{"compound": "β-silicon nitride", "system": "N-site Ge, on the N site with 3 Si neighbours at a mean 1.74 Å, net spin 1 μB at charge 0 and 0 μB at charge -1, in a metastable form at charge 0", "method": "DD-r2SCAN", "remark": "one charge is never the lowest (negative U); it has rearranged away from the named sites; other motions may carry the capture; one vibration describes it poorly; such barriers missed their lab check, and real ones can be far lower", "Marcus barrier for hole capture in charge state -1 [eV]": 0.71}
{"compound": "tetragonal P42/nmc ZrO₂ with Ti substituting 18.8% of the cations", "system": "stress-free, one quasi-random Zr26Ti6O64 cell", "method": "HSE06 hybrid DFT", "remark": "the same calculation in r2SCAN+rVV10 missed its lab check; the tetragonal cell is distorted, and is tetragonal only on average", "tr(ε^S)/3 (static, relative)": 31.7, "ε_min^S (static, smallest principal value)": 19.3, "intermediate principal component of the static permittivity tensor (clamped)": 36.2, "largest eigenvalue of the static dielectric tensor at fixed strain": 39.5}
{"compound": "P at the Σ3 (112) symmetric tilt boundary with a [11̄0] tilt axis in fcc copper", "system": "substituting for Cu, 1.6 solute atoms per nm²", "method": "PBEsol + Landauer transport", "remark": "the same calculation in r2SCAN missed its lab check on pure metals' clean boundaries; may not be converged", "segregation-induced change in GB specific resistance [fΩ m²]": 0.158, "specific resistance [fΩ m²]": 0.262, "mean probability of electron backscattering at the interface [%]": 22.8, "ballistic Landauer conductance per unit area [×10¹⁵ S/m²]": 0.8704}
{"compound": "Ge–Ge bond scission by OH⁻ in water for the germanium model cluster GeH(GeH₃)(OH)–GeH₃", "system": "3 further explicit waters, etchant at 1 mol/L, associative path", "method": "ωB97M-V/SMD//B3LYP-D4", "remark": "this method missed its lab check", "electronic energy of the reactant complex relative to the isolated reactants [kJ/mol]": -50.3, "ΔE_el(separated reactants → TS1, Ge–O formation + H transfer) [kJ/mol]": -19.3, "electronic energy change from the separated reactants to the first intermediate (adduct) [kJ/mol]": -36.2, "ΔE_el(TS2, Ge–Ge cleavage) vs. separated reactants [kJ/mol]": -1.5, "ΔE_elec of INT2 (bond broken, new group on the center) vs. separated reactants [kJ/mol]": -19.0, "electronic energy of the hydrogen-transfer transition state (TS3) referenced to the infinitely separated reactants [kJ/mol]": 29.2}
{"compound": "O occupying an interstitial site at the coincidence-site-lattice (CSL) interface of tetragonal MoSi₂(110) and WC-structured TaN(0001) with Ta termination", "system": "most stable interstitial site, one solute atom per 0.71 nm², matched at 4:9 surface cells, rotated by 0.1°, TaN strained by 2.8% and 2.5%", "method": "r2SCAN meta-GGA", "remark": "not checked against measurements; an idealized interface, with no sites tried inside the TaN", "ΔE_seg (bulk interstitial reference in MoSi₂, negative = segregation favored) [eV]": -4.41}
{"compound": "amorphous In-Ga-Zn oxide (In:Ga:Zn = 1:3:2)", "system": "Ga atom (bonded to 4 O; 3.59 Å from the defect) at interstitial H (charge +1; as a hydroxyl; nearest metals Zn at 2.2 Å, Zn at 2.4 Å, Ga at 2.4 Å, Zn at 2.5 Å and Zn at 2.5 Å)", "method": "LAK on r2SCAN geometries", "remark": "such values missed their lab check; a learned potential made the glass", "⁷¹Ga C_Q [MHz]": -13.3}
{"compound": "bare Pt(111)", "system": "O atom (bonded to 3 Pt of the surface) of the adsorbed product of the step MoO2Cl2 → MoOCl2* + O*, coverage 0.94 per nm²", "method": "r2SCAN on r2SCAN+rVV10 geometries", "remark": "the program warned about the relaxation's electronic state; the product may have lower forms", "ground-state partial charge on O from Bader analysis [e]": -0.71, "final-state Bader charge of O, including the core-hole charge [e]": -0.60, "core-hole-induced increase in the adsorbate's Bader electron count (overestimates CT)": 0.90}
{"compound": "tetragonal TiAl₃ (titanium trialuminide)", "space_group": "I4/mmm, No. 139", "system": "Ag in solid solution, rich limits set by the pure elements or spontaneous vacancies, ignoring other compounds", "method": "RPBE on r2SCAN geometries", "remark": "the same calculation in r2SCAN missed its lab check; this route is in doubt", "equilibrium activation energy for diffusion by the Al vacancy mechanism, relative to its most stable site (Ti-rich limit) [eV]": 2.55, "equilibrium activation energy Q for diffusion via Al vacancies in the Al-rich limit, measured from its lowest-energy site [eV]": 3.63}
{"compound": "AlB2-type hafnium diboride", "space_group": "P6/mmm, No. 191", "system": "r2SCAN structure", "method": "HSE06 hybrid DFT", "G/A (ballistic) across (0001) [×10¹⁵ S/m²]": 0.332, "G/A (ballistic) across (101̄0) [×10¹⁵ S/m²]": 0.353, "G/A (ballistic) across (112̄0) [×10¹⁵ S/m²]": 0.355, "G/A (ballistic) across (101̄1) [×10¹⁵ S/m²]": 0.353}
{"compound": "pristine Ru(0001)", "system": "reaction [C6H17N2Si]* + Ru(PhEt)(Et-chd) → [C6H17N2Si]Ru(PhEt)* + Et-chd (Ru(PhEt)(Et-chd) = (1-ethyl-1,4-cyclohexadiene)(ethylbenzene)ruthenium) at a full inhibitor layer of bis(dimethylamino)dimethylsilane (bound by SiMe2(NMe2)2 → SiC6H17N2* + ½ H2; 1.9 per nm²), 1.57 nm² cell", "method": "r2SCAN+rVV10", "remark": "not checked against measurements; the separated products may be too high", "reaction energy to the fully separated products, referenced to the separated reactants [eV]": 1.84}
{"compound": "GaN (P63mc) at a doping level of 1.2×10²¹ cm⁻³ (2.78% substitution of N by S)", "system": "periodic array of neutral dopants, at the undoped r2SCAN lattice, no spin-orbit coupling", "method": "TASK on r2SCAN geometries", "remark": "not checked against measurements", "Fermi velocity relative to that of the undoped band, corrected for supercell zone folding": 0.99, "retained spectral weight (unfolded band, Fermi surface) [%]": 95, "S character of the band at the Fermi surface [%]": 0.7, "site-projected band weight at the Fermi surface (replaced atom, before doping) [%]": 1.8}
{"compound": "interstitial H near the interface of Al2O3 on 4H-SiC(0001)", "system": "2.0 Å into the amorphous Al2O3 from interface 1, the Si face, (0001), of 4H-SiC against Al2O3, bonded to 1 O at charge +1, bonded to 2 Al at charge -1", "method": "HISS", "remark": "one site in one model; the same calculation in HSE06 missed its lab check", "thermodynamic transition level ε(+1/-1) relative to the 4H-SiC valence band maximum [eV]": 2.74}
{"compound": "hydroxyl-covered monoclinic HfO₂(1̄11) with OH densities of 2.3 nm⁻² (terminal) and 2.3 nm⁻² (bridging)", "system": "F atom (in C5HF6O2; bonded to C; one of 6 alike) of reacted hexafluoroacetylacetone (enol) (split into C5HF6O2 (on Hf) and H (on O)), coverage 0.76 per nm²", "method": "r2SCAN on r2SCAN+rVV10 geometries", "remark": "other products may be lower", "ground-state partial charge on F from Bader analysis [e]": -0.67, "final-state Bader charge of F, including the core-hole charge [e]": 0.07, "core-hole-induced increase in the adsorbate's Bader electron count (overestimates CT)": 0.10, "spread of initial-state F 1s binding-energy shifts over like sites (maximum minus minimum) [eV]": 0.34}
{"compound": "amorphous In-Zn-O with In:Zn = 1:3", "system": "In atom (bonded to 6 O; to 5 O without the defect; 2.62 Å from the defect) at interstitial H (charge -1; as a hydroxyl; nearest metals Zn at 2.2 Å, Zn at 2.3 Å, In at 2.5 Å, In at 2.6 Å and In at 2.6 Å)", "method": "LAK on r2SCAN geometries", "remark": "such values missed their lab check, which had only other elements; a learned potential made the glass; it may ionize in a larger cell; metals trap two of the electrons, and in HSE06 such forms are almost never as stable as charge +1; includes a lasting rearrangement of the glass", "nuclear quadrupole interaction constant C_Q(¹¹⁵In) [MHz]": 149}
{"compound": "amorphous SiO₂ with 4.1 OH groups/nm²", "system": "W atom (in a molecule with no bond to the surface; bonded to 6 C) of intact adsorbed W(CO)6, coverage 0.69 per nm²", "method": "HSE06 ΔSCF on r2SCAN+rVV10 geometries", "remark": "its lab check passed, but had no case like this; one small patch, and a learned potential made the glass; the surface is metastable, as it has a lower form; its calibration, in a metal, may not carry over; less sure for a transition metal in a compound", "E_B(W 4f7/2) (adsorbate-free surface E_vac = 0, calibrated to one experimental line) [eV]": 37.57}
{"compound": "Mo(CO)₆/TiN(100) adsorption system with a bare substrate", "system": "coverage 0.86 per nm², intact", "method": "r2SCAN+rVV10", "shortest adsorbate–surface O–Ti distance [Å]": 2.11, "shortest adsorbate–surface C–Ti distance [Å]": 2.12, "maximum change in Mo–C bond length upon adsorption [Å]": 0.184, "maximum change in C–O bond length upon adsorption [Å]": 0.094}